Computed values

Formula; Symmetry; System; Functional; Remark; Result
GeSb₃Se₆; P1; point defect Bi_Sb (site 2 of 3), 1 out of 9; DFT-LDA; doubtful: the cells may differ in a second way, such as a distortion that only some of them made, so their differences needn't come from the stated change; density of states within about 0.4 eV of the Fermi level 0.480 states/eV per atom
Zn₂TiO₄ (zinc orthotitanate); Imma; point defect Ga_Zn (4-fold site), 1 out of 8; PBE0-1/3; doubtful; "net spin moment of the cell 0.500 μB; largest spin moment on one atom 0.122 μB"
ordered Cs₀.₅K₁.₅LiSb; Pm; -; HSE06 hybrid DFT; -; energy of mixing from K2LiSb and Cs2LiSb in the Cmcm structure 11.01 meV/atom
H4NI; P4/nmm; Br substituting for I, 1 in 8; r²SCAN+D3(BJ); -; "lattice constant a 6.038 Å; lattice constant c 4.316 Å; mean distance from the doped site to its 4 nearest neighbours 2.428 Å; change in volume per atom -1.889 %"
Ca2ScPt4Si3; C222; neutral Ca vacancy, 30-atom cell, from the pure elements; MACE-MPA-0 (machine-learned potential); -; formation energy 2.91 eV
orthorhombic lanthanum titanium trioxide; Pnma; point defect Bi_Ti, 1 out of 8; BEEF-vdW; -; density of states within about 0.4 eV of the Fermi level 0.548 states/eV per atom
WSiC₂; R3m; (112̄0)-oriented surface, 7.7-Å-thick slab; DFT-LDA; -; work function 4.78 eV
Cu3AsS2Se2; Fmm2; Ge substituting for As, 1 in 4; SG4; doubtful: it includes the strain energy of another functional's geometry; substitution energy -1.09 eV
Ti5Ga2Sn; Fmmm; neutral Sn-on-Ti antisite (site 3 of 3), 32-atom cell, from the pure elements; r2SCAN meta-GGA; doubtful: it includes the strain energy of another functional's geometry; formation energy 1.28 eV
Pt₆Cu₅Al; Cmmm; (010)-oriented surface, 11.7-Å-thick slab; HSE06 hybrid DFT; -; density of states within about 0.2 eV of the Fermi level 0.275 states/eV per atom
Fe₂Pt₂PdNi; Cm; -; HSE06 hybrid DFT; -; calculated band gap 0.00 eV
MgCdHgTe3; P-4m2; V substituting for Cd, 1 in 4; PBEsol+DMFT; -; "largest lasting moment of a d shell in the paramagnet 2.983 μB; largest instantaneous moment of a d shell 3.114 μB"
AgCuF₆; R3̄; -; HSE06 hybrid DFT; -; calculated band gap 2.40 eV
Si₁₃C; Imm2; point defect P_Si (site 3 of 7), x_P = 7.69%; HSE06 hybrid DFT; -; calculated gap between filled and empty levels 0.000 eV
HfTi3O8; Cm; -; HSE06 hybrid DFT; -; "calculated widest gap near the Fermi level 3.785 eV; calculated gap between filled and empty levels 3.785 eV"
In₂GaAl₃As₆; P31m; -; HSE06 hybrid DFT; -; "calculated widest gap near the Fermi level 1.559 eV; calculated gap between filled and empty levels 1.559 eV"